We ran sX-LDA on rhombohedral ordered SnS₁.₇₅Se₀.₂₅ (No. 160) (at 6 GPa) and found that its theoretical smallest direct gap is 1.222 eV.

When tetragonal ordered Ge₀.₅Sn₀.₅TaC (No. 119) is calculated with DFT-PBEsol, the formation enthalpy is 0.71 eV atom⁻¹.

When tetragonal BeMgSi₂As₄ (No. 82) is calculated with PBEsol+D3, the average volume per atom is 20.7 A^3/atom.

We ran HSE06+BSE on monoclinic V₂HfSrO₈ (No. 12) and found that its binding energy of the first direct exciton is 1.349 eV, its lowest optically allowed excitonic transition energy is 3.542 eV and its real part of the complex refractive index at 589 nm with excitonic effects is 2.019.

We ran N12-SX on CdPtNiPb (F-43m) and found that its theoretical band gap is 0.00 eV.

We ran r2SCAN+rVV10 on rhombohedral MoV₂TiO₆ (No. 146) (-2.4% biaxial strain in the (11-20) plane) (remark: doubtful) and found that its maximum atom-resolved spin moment is 1.825 μ_B.

When In2Al3P4Sb (R3m) is calculated with DSH, the theoretical band gap is 1.34 eV.

We ran DFT-PBEsol on monoclinic MnTe₅ (No. 10) and found that its length of lattice vector a is 4.025 Å, its lattice constant b is 6.059 Å, its unit-cell parameter c is 7.448 Å, its theoretical density is 6.574 g cm⁻³, its nearest-neighbor distance averaged over all atoms is 2.867 Å and its conventional unit cell angle β is 105.5 deg.

When In3Ga2As4P (Cm) is calculated with DFT (r2SCAN), the mean interatomic distance between gallium and its 4 nearest neighbouring atoms is 2.459 Å and the mean interatomic distance between indium and its 4 nearest neighbouring atoms is 2.615 Å.

We ran DFT-PBEsol on orthorhombic Cd₆PtPdSr₂ (No. 38) and found that its formation enthalpy is -0.37 eV atom⁻¹.

We ran DFT-PBEsol on monoclinic ordered Mg₀.₅Zn₀.₅SnAs₂ (No. 7) (remark: doubtful: the gap is so narrow that the bands may be inverted) and found that its directionally averaged hole effective mass (harmonic mean) is 0.070 m0.

When rhombohedral Ni₃Li₂Si (No. 166) is calculated with LDA (VWN)+SOC, the mean density of states in a window of roughly ±0.2 eV centred on EF is 0.462 states/eV per atom.

When tetragonal CoFe₂Ge (No. 123) (-0.5% biaxial strain in the (100) plane) is calculated with r2SCAN+rVV10, the mean density of states in a window of roughly ±0.2 eV centred on EF is 0.668 states/eV per atom, the average vF is 4.100 10⁵ m/s, the DOS spin polarization near EF is -47.62 %, the maximum atom-resolved spin moment is 2.873 μ_B, the energy difference ΔE with respect to the unstrained lattice is 0.402 meV/atom and the half-trace of the in-plane stress tensor (compression negative) is -0.960 GPa.

When trigonal Al₂Ga₃BP₆ (No. 156) is calculated with HISS, the theoretical band gap is 1.99 eV.

We ran HSE06+BSE on Cs2RbGaF6 (R-3) and found that its binding energy of the first direct exciton is 1.946 eV, its lowest optically allowed excitonic transition energy is 7.078 eV and its real part of the complex refractive index at 589 nm with excitonic effects is 1.544.

We ran DFT-PBEsol on tetragonal ordered Mg₀.₄Zn₀.₆O (No. 119) and found that its average volume per atom is 11.9 A^3/atom.